DFT results

We ran EAM (force field) on intermetallic Ta₄Co₅ (100) in I4/mmm (thickness t = 8.0 Å) and found that its surface energy is 2.27 J/m^2.
When intermetallic PtPd₃Ni₄ (100) in I4/mmm (thickness t = 5.7 Å) is calculated with EAM (force field), the surface energy is 1.83 J/m^2.
We ran GGA-PBEsol on the (010) facet of sodium thallium arsenide Na₂TlAs in P2₁/m (thickness t = 6.8 Å) and found that its electron affinity is 2.96 eV.
We ran HSE on a Fe dopant on a Ru site in lanthanum ruthenium nickel silicide La₂RuNi₃Si₄ in P4̄m2 (substituted fraction x = 1/4) and found that its density of states N(E) averaged over approximately E_F ± 0.4 eV is 0.336 states/eV per atom.
We ran LDA on intermetallic FeAl₅ (001) in Pmma (thickness t = 13.9 Å) (remark: doubtful: it includes the strain energy of another functional's geometry) and found that its surface energy is 1.49 J/m^2.
We ran HSE on CdSbO₂Cl (110) in P2₁/m (thickness t = 9.9 Å) and found that its surface energy is 0.33 J/m^2.
When the (10-10) surface of Hf3Cu4Si2 in P-62m (16.2 Å film) is calculated with GGA-PBEsol, the surface energy is 2.47 J/m^2.
When Mg2CdZn2Se5 in Imm2 is calculated with HSE, the volume per atom is 25.5 Å³/atom.
When the (100) surface of Al3As2Sb in Pmn21 (12.4 Å film) is calculated with GGA-PBEsol, the electron affinity is 4.37 eV.
We ran LDA on intermetallic Fe₂PdPt₅ in I4/mmm (remark: not the ground state) and found that its E_f is -0.13 eV per atom.
When the (010) surface of PBr5 in Pbcm (8.8 Å film) is calculated with HSE, the electron affinity is 4.02 eV.
We ran WC on an Al dopant on a Ge site (site 1 of 11) in tin germanide SnGe₁₁ in Pm (substituted fraction x = 1/44) and found that its density of states N(E) averaged over approximately E_F ± 0.4 eV is 0.112 states/eV per atom.
When the (11-20) surface of Na3LaCl6 in R-3 (14.0 Å film) is calculated with HSE, the ⟨d_NN⟩ is 2.731 Å, the slab thickness between the outermost nuclei is 12.92 Å and the minimum distance between any two atoms is 2.631 Å.
When Cs₂TcBr₄I₂ (100) in I4/mmm (thickness t = 7.8 Å) is calculated with HISS, the calculated band gap is 0.00 eV.
When the (100) surface of In6P5As in C2 (12.5 Å film) is calculated with r2SCAN+D3(BJ)-ATM, the IP is 5.34 eV.
We ran HSE on Na₂LiCa₆N₃Te₃ in C2/m and found that its calculated density is 3.686 g/cm^3, its ⟨d_NN⟩ is 2.517 Å, its lattice parameter a is 11.46 Å, its b-axis length is 6.850 Å, its cell parameter along the c axis is 8.251 Å and its conventional-cell β is 92.94 degrees.
We ran r²SCAN on Cl substituting for S (site 1 of 2) in MgCu2SiS3Se in Cm (1 in 15) and found that its substitutional energy is 1.26 eV.
We ran EV93 on intermetallic Zr₄CuGa (101) in P4/mcc (thickness t = 6.1 Å) and found that its work function φ is 3.11 eV.
When the (001) surface of Y2Pt6Al in C2/m (12.0 Å film) is calculated with PET-MAD-S 1.6 (machine-learned potential), the surface energy is 0.99 J/m^2.
When Nb₂W₂S₇Se in P1 is calculated with LDA, the density of states N(E) averaged over approximately E_F ± 0.4 eV is 0.507 states/eV per atom.
We ran HSE on Pt at a substitutional site in body-centered cubic wolfram (substituted fraction x = 1/32) (remark: doubtful) and found that its substitutional energy is 1.00 eV.
We ran HSE on HgZn₂S₂Se (112̄0) in R3m (thickness t = 7.9 Å) and found that its IP is 6.25 eV.
When La₄Y₂SbP₃ in Amm2 is calculated with vdW-DF-cx (remark: doubtful: it includes the strain energy of another functional's geometry), the E_f is -1.23 eV per atom.
We ran LDA on the (112̄0) facet of cesium potassium iodide Cs₂KI₃ in P3̄m1 (thickness t = 10.5 Å) and found that its electron affinity is 1.37 eV.
We ran GGA-PBEsol on a thin film exposing the (101) face of intermetallic Mg₃Zr₄ (thickness ≈ 9 Å, indexed as {771} in the underlying cubic cell, In substituted for the outermost Mg) and found that its ⟨d_NN⟩ is 2.954 Å, its thickness t measured between outermost atomic centres is 8.073 Å and its distance from a substituted site to the nearest host atom in the film is 2.999 Å.
We ran HSEsol on intermetallic Mo₄Cr₅ (110) in I4/mmm (thickness t = 18.9 Å) (remark: doubtful: it includes the strain energy of another functional's geometry) and found that its surface energy is 3.35 J/m^2.
We ran r2SCAN+D3(BJ) on an isolated sheet of MoSTe in Pmmn (layer count 2) and found that its cleavage energy is 0.43 J/m^2.
We ran HSE03 on intermetallic Co₃Ni (112̄0) in R3̄m (thickness t = 4.9 Å) and found that its net magnetic moment μ is 1.74 μ_B/atom.
We ran GGA-PBEsol on Be₂Sn₂PAs₃ in C2 and found that its E_f is -0.18 eV per atom.
We ran r2SCAN-L on the hafnium zirconium molybdenum carbide HfZr₂MoC₄ in R3m and found that its density of states N(E) averaged over approximately E_F ± 0.4 eV is 0.254 states/eV per atom.
When a Cu dopant on a Ni site (site 3 of 4) in intermetallic MnFe₂Ni₃ in P4/mmm (16.7% Cu-doped) is calculated with PBEsol+DMFT, the largest local d moment surviving at long times in the paramagnet is 2.398 μ_B and the largest instantaneous d-shell moment m_inst is 2.909 μ_B.
We ran HSE on the (001) surface of Cs2CaF4 in I4/mmm (22.1 Å film) and found that its ⟨d_NN⟩ is 2.482 Å, its slab thickness between the outermost nuclei is 19.45 Å and its minimum distance between any two atoms is 2.235 Å.